Simulation summary

formula; symmetry; functional; result
BaCu2BSe4; I-42m; DFT (r2SCAN); "per-atom electron population of the occupied Ba(5p) states 6.0; DOS-weighted average of E − E_F over occupied Ba 5p states -12.35 eV; per-atom electron population of the occupied Cu(3d) states 9.7; DOS-weighted average of E − E_F over occupied Cu 3d states -2.08 eV; per-atom electron population of the occupied B(2p) states 2.3; per-atom electron population of the occupied Se(4p) states 4.7"
CaNiRh2Ga4; R-3m; DFT (r2SCAN); "per-atom electron population of the occupied Ni(3d) states 8.9; DOS-weighted average of E − E_F over occupied Ni 3d states -2.18 eV; per-atom electron population of the occupied Rh(4d) states 8.4; DOS-weighted average of E − E_F over occupied Rh 4d states -2.82 eV; per-atom electron population of the occupied Ga(4s) states 1.2; DOS-weighted average of E − E_F over occupied Ga 4s states -6.95 eV"
DyPdSb; P63mc; DFT (r2SCAN); "per-atom electron population of the occupied Dy(5d) states 2.1; DOS-weighted average of E − E_F over occupied Dy 5d states -3.28 eV; per-atom electron population of the occupied Pd(4d) states 9.3; DOS-weighted average of E − E_F over occupied Pd 4d states -3.88 eV; per-atom electron population of the occupied Sb(5s) states 1.5; DOS-weighted average of E − E_F over occupied Sb 5s states -10.60 eV"
Zn6GaAl5; Cmmm; DFT (r2SCAN); "per-atom electron population of the occupied Zn(3d) states 9.9; DOS-weighted average of E − E_F over occupied Zn 3d states -7.98 eV; per-atom electron population of the occupied Ga(4s) states 1.3; DOS-weighted average of E − E_F over occupied Ga 4s states -6.42 eV; per-atom electron population of the occupied Ga(4p) states 2.7; DOS-weighted average of E − E_F over occupied Ga 4p states -4.36 eV"
TaFe2Zn; Fm-3m; DFT (r2SCAN); "per-atom electron population of the occupied Ta(5d) states 4.4; DOS-weighted average of E − E_F over occupied Ta 5d states -2.15 eV; per-atom electron population of the occupied Fe(3d) states 6.8; DOS-weighted average of E − E_F over occupied Fe 3d states -2.02 eV; per-atom electron population of the occupied Zn(3d) states 9.9; DOS-weighted average of E − E_F over occupied Zn 3d states -6.98 eV"
CsCuHfS3; Cmcm; DFT (r2SCAN); "per-atom electron population of the occupied Cs(5p) states 6.0; centroid of the occupied Cs 5p PDOS (E_VBM = 0) -8.90 eV; per-atom electron population of the occupied Cu(3d) states 9.7; centroid of the occupied Cu 3d PDOS (E_VBM = 0) -2.36 eV; per-atom electron population of the occupied Hf(5d) states 2.7; per-atom electron population of the occupied S(3p) states 4.9"
Cs2WCl4F2; C2/m; r²SCAN+U+rVV10; "per-atom electron population of the occupied Cs(5p) states 6.0; centroid of the occupied Cs 5p PDOS (E_VBM = 0) -7.31 eV; per-atom electron population of the occupied W(5d) states 3.6; centroid of the occupied W 5d PDOS (E_VBM = 0) -3.67 eV; per-atom electron population of the occupied Cl(3p) states 5.5; centroid of the occupied Cl 3p PDOS (E_VBM = 0) -2.78 eV"
TmMoO4Br; P-1; DFT (r2SCAN); "per-atom electron population of the occupied Tm(5d) states 1.2; centroid of the occupied Tm 5d PDOS (E_VBM = 0) -3.92 eV; per-atom electron population of the occupied Mo(4d) states 3.4; centroid of the occupied Mo 4d PDOS (E_VBM = 0) -5.42 eV; per-atom electron population of the occupied O(2p) states 4.7; centroid of the occupied O 2p PDOS (E_VBM = 0) -3.76 eV"